compound & space group & case & theory & remark & result \\
\hline
rhombohedral Ni$_{3}$Cu$_{2}$Ge$_{2}$ (10$\bar{1}$1) surface & R$\bar{3}$m, no. 166 & 10.1 Å thick & DFT-PBEsol & - & electronic density of states near the Fermi level (within about 0.2 eV) 0.625 states/eV per atom \\
orthorhombic Nb$_{11}$Ta (0 0 1) surface & Immm, no. 71 & 14.8 Å thick & DFT-PBEsol & - & electronic density of states near the Fermi level (within about 0.2 eV) 1.123 states/eV per atom \\
rhombohedral CoTiSi$_{4}$ (11$\bar{2}$0) surface & R$\bar{3}$m, no. 166 & 7.2 Å thick & DFT-r2SCAN & - & electronic density of states near the Fermi level (within about 0.2 eV) 0.612 states/eV per atom \\
monoclinic Al$_{7}$Ag$_{3}$ (1 1 0) surface & C2/m, no. 12 & 8.7 Å thick & DFT-HSE06 & - & electronic density of states near the Fermi level (within about 0.2 eV) 0.262 states/eV per atom \\
SrAgCu2Sb2 & P-3m1 & (10-10) surface, 3.8 Å film & DFT-HSE06 & - & electronic density of states near the Fermi level (within about 0.2 eV) 0.341 states/eV per atom \\
Ti3V2C5 & - & (010) film, about 8 Å thick, with Cr for the outermost Ti & BLYP & - & electronic density of states near the Fermi level (within about 0.2 eV) 0.607 states/eV per atom; spin polarization near the Fermi level 3.88 % \\
rhombohedral CrTiC & R3m, no. 160 & - & DFT-r2SCAN & - & electronic density of states near the Fermi level (within about 0.2 eV) 0.813 states/eV per atom; average Fermi velocity 2.399 10⁵ m/s \\
CaRu2C2 & I4/mmm & (100) surface, 3.8 Å film & DFT-r2SCAN & - & electronic density of states near the Fermi level (within about 0.2 eV) 0.481 states/eV per atom \\
rhombohedral GaCr$_{2}$C (11$\bar{2}$0) surface & R3m, no. 160 & 4.2 Å thick & DFT-PBEsol & - & electronic density of states near the Fermi level (within about 0.2 eV) 0.651 states/eV per atom; spin polarization near the Fermi level 4.93 % \\
TiPdNiAu & I-4m2 & (100) surface, 9.6 Å film & DFT-PBEsol & - & electronic density of states near the Fermi level (within about 0.2 eV) 0.817 states/eV per atom \\
Ca2N2I & C2/c & - & DFT-PBEsol & - & electronic density of states near the Fermi level (within about 0.2 eV) 0.407 states/eV per atom \\
Ni$_{2}$PdFe$_{2}$Mn & - & (110) slab, ~7 Å thick & mBEEF & - & electronic density of states near the Fermi level (within about 0.2 eV) 0.679 states/eV per atom; spin polarization near the Fermi level -54.27 %; max. atomic spin moment m$_{s}$ 4.221 μ_B \\
tetragonal Ir$_{4}$Mn & I4/m, no. 87 & - & BLYP & not the ground state & electronic density of states near the Fermi level (within about 0.2 eV) 0.975 states/eV per atom; spin polarization near the Fermi level 25.40 %; max. atomic spin moment m$_{s}$ 2.800 μ_B \\
CaPdCuGa & R3m & (11-20) surface, 17.1 Å film & DFT-HSE06 & - & electronic density of states near the Fermi level (within about 0.2 eV) 0.382 states/eV per atom \\
tetragonal Ga$_{4}$Mn$_{2}$Y (1 0 1) surface & I4/mmm, no. 139 & 4.0 Å thick & DFT-PBEsol & - & electronic density of states near the Fermi level (within about 0.2 eV) 1.002 states/eV per atom; spin polarization near the Fermi level -30.20 %; max. atomic spin moment m$_{s}$ 3.626 μ_B \\
CaTl3 & Pm-3m & (111) surface, 22.0 Å film & DFT-HSE06 & - & electronic density of states near the Fermi level (within about 0.2 eV) 0.485 states/eV per atom \\
LaAu2 & - & (110) film, about 8 Å thick, with Cu for the outermost Au & DFT-HSE06 & - & electronic density of states near the Fermi level (within about 0.2 eV) 0.652 states/eV per atom \\
rhombohedral Al$_{2}$Ag$_{2}$Co & R3m, no. 160 & - & DFT (LDA) & - & electronic density of states near the Fermi level (within about 0.2 eV) 0.652 states/eV per atom; spin polarization near the Fermi level -41.86 %; max. atomic spin moment m$_{s}$ 1.273 μ_B \\
tetragonal NbTiZr$_{2}$N$_{4}$ (1 1 0) surface & P4mm, no. 99 & 6.7 Å thick & DFT-PBEsol & doubtful & electronic density of states near the Fermi level (within about 0.2 eV) 0.450 states/eV per atom \\
tetragonal CuCoTi$_{6}$ (1 0 0) surface & I4/mmm, no. 139 & 4.2 Å thick & DFT-HSE06 & - & electronic density of states near the Fermi level (within about 0.2 eV) 0.664 states/eV per atom \\
YNbN2 & P63/mmc & (11-20) surface, 4.7 Å film & HISS & - & electronic density of states near the Fermi level (within about 0.2 eV) 0.260 states/eV per atom \\
Nb2MoSe6 & C2/m & sheet, 1 layer & rVV10 & - & electronic density of states near the Fermi level (within about 0.2 eV) 0.375 states/eV per atom \\
tetragonal Zr$_{3}$Se$_{2}$ (1 0 0) surface & I4/mmm, no. 139 & 7.3 Å thick & r2SCAN+SOC & - & electronic density of states near the Fermi level (within about 0.2 eV) 1.161 states/eV per atom \\
orthorhombic ZrHf$_{2}$N (1 0 0) surface & Pnna, no. 52 & 11.1 Å thick & DFT-HSE06 & - & electronic density of states near the Fermi level (within about 0.2 eV) 0.620 states/eV per atom \\